Computed values

- atomic H adsorbed on Al-terminated θ-CuAl2(001) precovered with 16.4 H per nm², 1.83 nm² surface supercell: rev-vdW-DF2 (remark: this method missed its lab check on clean surfaces; the surface itself rearranges; may include a further rebuilding of the surface) H₂(g)-referenced formation energy -0.06 eV
- Rh(100) slab with adsorbed atomic O: rev-vdW-DF2 (remark: this method missed its lab check) formation energy ΔEf with respect to gaseous H₂O and H₂ 0.24 eV
- OH adsorbed on Ir(100): r²SCAN+rVV10//rev-vdW-DF2 (remark: the same calculation in rev-vdW-DF2 missed its lab check) formation energy ΔEf with respect to gaseous H₂O and H₂ -0.50 eV
- SiH2F adsorbed on Ni/Si-terminated NiSi(010) (axes b < a < c): RPBE//rev-vdW-DF2 (remark: the same calculation in rev-vdW-DF2 missed its lab check; a bond is so stretched that an adsorbate may be little more than its pieces; some starts fell apart, so it may be short-lived) formation energy referenced to gas-phase HF, SiH₄ and H₂ -1.50 eV
- near-interface C_Si in SiO₂/4H-SiC (polar faces), 1.3 Å into the amorphous SiO2 from interface 2, the C face, (000-1), of 4H-SiC against SiO2, at a site bonded to 4 O, Fermi level at the VBM of 4H-SiC, against graphite and Si: HSE06 hybrid DFT (remark: one site in one model; not checked against measurements) formation energy, charge state +2 6.30 eV, formation energy, charge state +1 6.40 eV, formation energy, charge state 0 6.30 eV
- AlClI on Al-terminated NiAl(100): optB88-vdW//rev-vdW-DF2 (remark: the same calculation in rev-vdW-DF2 missed its lab check; some starts fell apart, so it may be short-lived) formation energy relative to Al(s), HCl(g), HI(g) and H₂(g) -4.05 eV